Simulation summary

[PBE0@PBE] Ga₃AlSb₄ (Amm2), -2% [010] uniaxial strain: calculated smallest direct gap = 1.510 eV
[HSEsol] 2H-SiC, initially wurtzite: calculated smallest direct gap = 4.988 eV [experiment: SiC (3C, F-43m): smallest direct gap 6.0 eV (298 K)]
[PBE+D3(BJ)] WMoSe₃Te (P3m1), -1.6% [0001] uniaxial strain: calculated smallest direct gap = 1.291 eV
[revPBE+D3] MgCd₃Zn₃O₇ (Cm), +0.8% [001] uniaxial strain: calculated smallest direct gap = 0.509 eV
[DFT-LDA] In2Si2O7 (C2/m), +3% biaxial strain in the (100) plane: calculated smallest direct gap = 2.754 eV
[GW (G0W0@PBE)] InI (Cmcm), under 3 GPa pressure: calculated smallest direct gap = 1.438 eV
[HSE06@PBE] MgO, +2.4% biaxial strain parallel to (001): calculated smallest direct gap = 6.120 eV [experiment: unstrained MgO (magnesia, Fm-3m): band gap 7.8 eV]
[r2SCAN meta-GGA] CdCO₃ (R3̄c), lattice fixed to that of FeCO₃: calculated smallest direct gap = 5.065 eV
[GGA-PBEsol] Hf2PtNiSn2 (R3m), -0.75% biaxial strain in the (0001) plane: calculated smallest direct gap = 1.104 eV
[GLLB-SC] CsRbSiBrI₅ (Imm2), +2.4% biaxial strain parallel to (001): calculated smallest direct gap = 1.388 eV
[rev-vdW-DF2] Hf2ZrTiSe8 (P-3m1), +1.2% biaxial strain in the (0001) plane (remark: doubtful: the gap is so narrow that the bands may be crossed or inverted): calculated smallest direct gap = 0.167 eV
[WC] HfSnO4 (Cmmm): calculated smallest direct gap = 2.053 eV
[GGA-PBEsol] zinc-blende AlAs (F-43m), +0.75% biaxial strain in the (001) plane: calculated smallest direct gap = 1.569 eV [experiment: unstrained AlAs (F-43m): smallest direct gap 3.02 eV]
[GLLB-SC] InGaP₂ (P3m1), -1% [11̄00] uniaxial strain: calculated smallest direct gap = 1.251 eV [experiment: unstrained Ga0.5In0.5P (alloy, F-43m): band gap 1.9 eV (298 K, direct, disordered, lattice-matched to GaAs, spectroscopic ellipsometry)]
[DFT-LDA] W₄SeTe₇ (P3m1), -2% biaxial strain parallel to (0001): calculated smallest direct gap = 0.855 eV
[SCAN] CdSe (P3₂21), lattice fixed to that of HgSe: calculated smallest direct gap = 0.536 eV [experiment: unstrained CdSe (P63mc): band gap 1.74 eV (300 K)]